BaTa₂O₆ (Fm-3m, No. 225) by HSE06 -> calculated least direct gap 3.45 eV, calculated band gap with spin-orbit coupling 3.32 eV, density 7.84 g/cm³, energy above competing phases 83 meV/atom; vs experiment: BaTa2O6 (hexagonal, P6/mmm): density = 7.65 g/cm³ (experimental density); BaTa2O6 (orthorhombic): band gap = 4.1 eV; BaTa2O6 (tetragonal, P4/mbm): band gap = 3.8 eV
CdInAlTe₄ (I-4, No. 82) by HSE06 -> calculated least direct gap 2.14 eV